Simulation summary

Q: What does r2SCAN+rVV10 give for In6SnCl8 (R-3)?
A: The mean Bader charge on indium atoms is 0.76 e, the mean Bader charge on tin atoms is 1.33 e and the mean Bader charge on chlorine atoms is -0.73 e.

Q: What does r2SCAN+U+rVV10 give for Tl2BaMnBr6 (P21/c)?
A: The mean Bader charge on thallium atoms is 0.69 e, the mean Bader charge on barium atoms is 1.56 e, the mean Bader charge on manganese atoms is 1.38 e and the mean Bader charge on bromine atoms is -0.72 e.

Q: What does r²SCAN give for BaAg3 (R-3m)?
A: The mean Bader charge on barium atoms is 1.28 e and the mean Bader charge on silver atoms is -0.43 e.

Q: What does r²SCAN give for α-CeS2?
A: The mean Bader charge on cerium atoms is 1.88 e and the mean Bader charge on sulfur atoms is -0.94 e.

Q: What does r2SCAN+rVV10 give for C12H16N4O6S (P21)?
A: The mean Bader charge on carbon atoms is 0.68 e, the mean Bader charge on hydrogen atoms is 0.25 e, the mean Bader charge on oxygen atoms is -1.20 e, the mean Bader charge on nitrogen atoms is -1.29 e and the mean Bader charge on sulfur atoms is 0.21 e.

Task: estimate the r²SCAN result for MgNi5Sb (P4/mmm).
Answer: mean Bader charge on magnesium atoms 1.59 e, mean Bader charge on nickel atoms -0.36 e and mean Bader charge on antimony atoms 0.21 e

Q: What does r2SCAN+rVV10 give for C14H15BrO (P21)?
A: The mean Bader charge on carbon atoms is 0.04 e, the mean Bader charge on hydrogen atoms is 0.04 e, the mean Bader charge on oxygen atoms is -1.21 e and the mean Bader charge on bromine atoms is -0.07 e.

Task: estimate the r²SCAN result for RhPt3B (Immm).
Answer: mean Bader charge on rhodium atoms 0.08 e, mean Bader charge on platinum atoms -0.19 e and mean Bader charge on boron atoms 0.50 e

Q: What does r²SCAN give for YBiO4 (I41/a)?
A: The mean Bader charge on yttrium atoms is 2.30 e, the mean Bader charge on bismuth atoms is 2.54 e and the mean Bader charge on oxygen atoms is -1.21 e.

Q: What does r²SCAN give for La2Pd4CuP3 (P-4m2)?
A: The mean Bader charge on lanthanum atoms is 1.64 e, the mean Bader charge on palladium atoms is -0.39 e, the mean Bader charge on copper atoms is 0.05 e and the mean Bader charge on phosphorus atoms is -0.59 e.

Q: What does r²SCAN give for Sc4NiGe8 (Pmm2)?
A: The mean Bader charge on scandium atoms is 1.53 e, the mean Bader charge on nickel atoms is -0.62 e and the mean Bader charge on germanium atoms is -0.69 e.

Q: What does r²SCAN give for La2ZrS5 (Pnma)?
A: The mean Bader charge on lanthanum atoms is 1.92 e, the mean Bader charge on zirconium atoms is 2.19 e and the mean Bader charge on sulfur atoms is -1.21 e.